DFT results

* clean CoSi2(111) surface with Si–Co–Si trilayer termination, intact adsorbed ZrCl4, surface coverage 0.91 nm⁻²: r2SCAN on r2SCAN+rVV10 geometries (remark: at best metastable, as a reacted form is lower) work function with the adsorbate 5.44 eV